Simulation summary

NbMo (Cmmm) | DFT (r2SCAN) (remark: 55% if the elements aren't told apart) | area fraction of the dominant facet family in the Wulff shape: 37.2 %
In2AsSe (P4/mmm) | r²SCAN+rVV10 (remark: 63% if the elements aren't told apart) | area fraction of the dominant facet family in the Wulff shape: 43 %
Ti5ON4 (Immm) | DFT (r2SCAN) (remark: 88% if the elements aren't told apart) | area fraction of the dominant facet family in the Wulff shape: 62 %
NiRh2Zn3 (P-3m1) | r²SCAN+rVV10 (remark: 70% if the elements aren't told apart) | area fraction of the dominant facet family in the Wulff shape: 39 %
FeCoSi2 (P2_1) | DFT (PBEsol) (remark: 41% if the elements aren't told apart) | area fraction of the dominant facet family in the Wulff shape: 13 %
Cu15Te8 (P3m1) | DFT (r2SCAN) | area fraction of the dominant facet family in the Wulff shape: 61 % | elongation of the crystal's equilibrium form: 1
Fe3Co4Si (I4/mmm) | DFT (r2SCAN) (remark: 67% if the elements aren't told apart) | area fraction of the dominant facet family in the Wulff shape: 41 %
In4Se3S2 (P2_1/m) | r²SCAN+rVV10 | area fraction of the dominant facet family in the Wulff shape: 50 % | equilibrium morphology flatness: 2.56 | sphericity of the equilibrium crystal shape: 0.78